- RuCaC (P4/nmm), at 6 GPa: DFT-r2SCAN a 3.681 Å, length of lattice vector c 7.606 Å, density ρ 4.934 g/cm^3, average nearest-neighbour interatomic distance 2.363 Å, shortest Ca–X distance (X in the first shell) 2.960 Å, first-shell Ca bond distance (max.) 3.282 Å